{"formula": "amorphous InZnO_x (In/Zn = 1/5)", "case": "O atom (bonded to 1 In and 3 Zn; 3.76 Å from the defect) at an O vacancy (charge 0; the missing O was bonded to 3 In; nearest metals In at 1.8 Å, In at 1.9 Å, In at 2.3 Å, Zn at 3.1 Å and Zn at 3.2 Å)", "xc": "DFT-r2SCAN", "remark": "not checked against measurements; a learned potential made the glass; with the core hole its sign may differ", "initial-state O 1s core-level shift (CLS) from the mean O binding energy in the defect-free film [eV]": 0.18, "ΔEB(O 1s, initial state) with respect to the same site in the defect-free cell [eV]": 0.01}